{"compound": "Al(CH3CH(CH2)CH3)3 adsorbed on Al/Ni-terminated NiAl(110) precovered with 12.2 Al per nm²", "system": "slab area 1.64 × 10⁻¹⁴ cm² per cell", "method": "rev-vdW-DF2", "remark": "this method missed its lab check on clean surfaces; an adsorbed state may be short-lived", "change in adsorption energy from the clean surface (positive if weaker) [eV]": 0.10}
{"compound": "NH3 on Ir(111) with 1.9 preadsorbed MeCp ligands per nm²", "system": "slab area 1.61 × 10⁻¹⁴ cm² per cell", "method": "optB88-vdW//rev-vdW-DF2", "remark": "the same calculation in rev-vdW-DF2 missed its lab check on clean surfaces; the clean surface's cell may differ in width", "change in adsorption energy from the clean surface (positive if weaker) [eV]": 0.47}
{"compound": "adsorbed MoF6 on Mo(110) with preadsorbed H at 10.7 atoms/nm²", "system": "slab area 1.12 × 10⁻¹⁴ cm² per cell", "method": "r2SCAN+rVV10//rev-vdW-DF2", "remark": "the same calculation in rev-vdW-DF2 missed its lab check on clean surfaces; a bond is so stretched that an adsorbate may be little more than its pieces; an adsorbed state may be short-lived; a ligand has nearly left the adsorbed molecule; it binds differently on the clean surface", "change in adsorption energy from the clean surface (positive if weaker) [eV]": 0.63}
{"compound": "HI adsorbed on the O-precovered Al-terminated θ-CuAl2(001) surface (13.7 O atoms/nm²)", "system": "slab area 1.46 × 10⁻¹⁴ cm² per cell", "method": "rev-vdW-DF2", "remark": "this method missed its lab check on clean surfaces; the surface itself rearranges; the layer rearranges into a lower form than its reference; an adsorbed state may be short-lived; the layer has a lower arrangement that the search missed; may include a further rebuilding of the surface; it binds differently on the clean surface", "change in adsorption energy from the clean surface (positive if weaker) [eV]": 0.40}
{"compound": "CH3O/Ru(0001) with 1.3 EtCp nm⁻² preadsorbed", "system": "slab area 1.59 × 10⁻¹⁴ cm² per cell", "method": "optB88-vdW//rev-vdW-DF2", "remark": "the same calculation in rev-vdW-DF2 missed its lab check on clean surfaces; the clean surface's cell may differ in width", "change in adsorption energy from the clean surface (positive if weaker) [eV]": 0.09}
{"compound": "TiCl4 on Si-terminated C54 TiSi2(111) with a preadsorbed chlorine density of 10.3 × 10¹⁴ atoms/cm²", "system": "slab area 1.36 × 10⁻¹⁴ cm² per cell", "method": "RPBE//rev-vdW-DF2", "remark": "the same calculation in rev-vdW-DF2 missed its lab check on clean surfaces; the surface itself rearranges; the layer rearranges into a lower form than its reference; it may split as it lands; may include a further rebuilding of the surface; it binds differently on the clean surface", "change in adsorption energy from the clean surface (positive if weaker) [eV]": -0.38}
{"compound": "atomic O adsorbed on Rh(111) precovered with 1.9 (EtCp) per nm²", "system": "1.57 nm² cell", "method": "r2SCAN+rVV10//rev-vdW-DF2", "remark": "the same calculation in rev-vdW-DF2 missed its lab check on clean surfaces; the slab's lower magnetic state isn't used; the clean surface's cell may differ in width", "change in adsorption energy from the clean surface (positive if weaker) [eV]": 0.09}
{"compound": "atomic H adsorbed on Ni/Si-terminated NiSi(111) precovered with 1.3 (Cp) per nm²", "system": "slab area 1.54 × 10⁻¹⁴ cm² per cell", "method": "rev-vdW-DF2", "remark": "this method missed its lab check on clean surfaces; the clean surface's cell may differ in width", "change in adsorption energy from the clean surface (positive if weaker) [eV]": -0.02}
{"compound": "MoOCl4 adsorbate on a tetragonal MoSi2(112) slab with Si termination and a pre-existing Si adlayer of 16.9 atoms/nm²", "system": "slab area 1.24 × 10⁻¹⁴ cm² per cell", "method": "r2SCAN+rVV10//rev-vdW-DF2", "remark": "the same calculation in rev-vdW-DF2 missed its lab check on clean surfaces; the surface itself rearranges; the layer rearranges into a lower form than its reference; it may split as it lands; the layer has a lower arrangement that the search missed", "change in adsorption energy from the clean surface (positive if weaker) [eV]": 0.17}
{"compound": "Si2H6 adsorbed on I-precovered (5.2 nm⁻²) Si-terminated NbSi2(10-12)", "system": "slab area 1.53 × 10⁻¹⁴ cm² per cell", "method": "optB88-vdW//rev-vdW-DF2", "remark": "the same calculation in rev-vdW-DF2 missed its lab check on clean surfaces; the surface itself rearranges; an adsorbed state may be short-lived; it may split as it lands; it binds differently on the clean surface", "change in adsorption energy from the clean surface (positive if weaker) [eV]": 0.26}